Simulation summary

According to transition-state theory on HSE06-D3(BJ)//r2SCAN+rVV10 with a ωB97M-V cluster correction, the etch step (*O)3SiF + CH3F(g) → (*O)2SiF2 + *OCH3 (CH3F breaking the Si-O back bond) on F/α-cristobalite SiO₂(101) at a coverage of 4.9 nm⁻² (periodic slab with a lateral area of 1.63 nm²) (remark: r2SCAN+rVV10 missed its lab check on barriers) has a log10 of the reaction rate per free site in s⁻¹ from the gas phase at 1 Torr and 25 °C of -41.4, a log10 of the reaction rate per free site in s⁻¹ from the gas phase at 1 Torr and 250 °C of -22.5, a log10 of the reaction rate per free site in s⁻¹ from the gas phase at 1 Torr and 600 °C of -12.1, a decadic logarithm of the barrier-crossing rate constant in s⁻¹ from the adsorbed state at 25 °C of -35.4 and a decadic logarithm of the barrier-crossing rate constant in s⁻¹ from the adsorbed state at 250 °C of -15.2.

At the transition-state theory on RPBE//r2SCAN+rVV10 level, the ligand transfer F* + SiCl3(CH3) → Cl* + SiFCl2(CH3), which hands Cl to a top Hf atom (originally bonded to 5 F and 3 O) on F-covered monoclinic HfO₂(1̄11), 18.3 F atoms/nm² (lateral cell area of 1.31 nm²) (remark: r2SCAN+rVV10 missed its lab check on barriers; the products lie above the transition state; the starting site has a lower form; the surface is metastable, as it has a lower form) shows a log10 of the reaction rate per free site (s⁻¹) from the gas at 1 Torr and 150 °C of -23.6, a log10 of the reaction rate per free site (s⁻¹) from the gas at 1 Torr and 250 °C of -19.1 and a log10 of the reaction rate per free site (s⁻¹) from the gas at 1 Torr and 350 °C of -16.0.